cubic CrMn2Si (Fm-3m, #225) by GGA-PBEsol → heat of formation -0.4 eV per atom
trigonal Ag2InGaO4 (P-3m1, #164) by GGA-PBEsol → heat of formation -1.1 eV per atom
monoclinic LaAuSe2 (C2/m, #12) by DFT-LDA → heat of formation -1.1 eV per atom
tetragonal ordered InP0.2As0.8 (I-4m2, #119) by PET-OMAD-S (machine-learned potential) → heat of formation -0.2 eV per atom
cubic Ca6HfSe2S6 (Fm-3m, #225) by r²SCAN → heat of formation -2.3 eV per atom
tetragonal In2AlGaS4 (I-42m, #121) by BEEF-vdW → heat of formation -0.8 eV per atom
HfNb2Ru3N6 (P312) by HSE → heat of formation -0.4 eV per atom
monoclinic Mg2HgTe3 (Cc, #9) by LAK (remark: doubtful: it includes the strain energy of another functional's geometry) → heat of formation -0.6 eV per atom